First-principles data

WPCl in P6̄m2, no. 187 was studied in PET-MAD-S 1.6 (machine-learned potential) (remark: doubtful: it includes the strain energy of another functional's geometry), where its E_f equals 0.00 eV atom⁻¹. Ag₃RbBrICl₂ in P4/mmm, no. 123 was studied in PET-OMat-S (machine-learned potential), where its E_f equals -0.71 eV atom⁻¹. SnHgNAs in P3m1, no. 156 was studied in LDA, where its E_f equals 0.38 eV atom⁻¹. Within PBE, GeZn₅O₆ in P3m1, no. 156 is found to have an E_f of -1.29 eV atom⁻¹. Cs₂SbNbO₆ in P4/mmm, no. 123 was studied in PBE, where its E_f equals -1.75 eV atom⁻¹. Within PBE, ordered HgS₀.₄Se₀.₂Te₀.₄ in I4mm, no. 107 is found to have an E_f of 0.04 eV atom⁻¹. TaSbO₅ in P1, no. 1 (P1 configuration, 33% heteroatomic pairs) was studied in MACE-MPA-0 (machine-learned potential), where its E_f equals -2.22 eV atom⁻¹. Within PW91, Al₄TaTi in Amm2, no. 38 (remark: doubtful: it includes the strain energy of another functional's geometry) is found to have an E_f of -0.34 eV atom⁻¹. A sheet of TaMoSe₄ was studied in PBE, where its E_f equals -0.74 eV atom⁻¹. Within PBEsol, Ta5C6 in P63/mcm is found to have an E_f of -0.20 eV atom⁻¹. Within SCAN, Pt₂NBr in P4̄m2, no. 115 (remark: doubtful: it includes the strain energy of another functional's geometry) is found to have an E_f of 0.42 eV atom⁻¹. W₂MoN₃ in I4/mmm, no. 139 was studied in r2SCAN+SOC, where its E_f equals -0.11 eV atom⁻¹. Within PBEsol, Ga₃P₂As in Cc, no. 9 is found to have an E_f of -0.37 eV atom⁻¹. Cu₃AgTi₂ in P3m1, no. 156 was studied in optB86b-vdW, where its E_f equals 0.10 eV atom⁻¹. Within MACE-MPA-0 (machine-learned potential), SnGe₆C in Pm, no. 6 is found to have an E_f of 0.32 eV atom⁻¹. Within PBEsol, cubic perovskite strontium cobaltate in Pm3̄m, no. 221 is found to have an E_f of -1.83 eV atom⁻¹.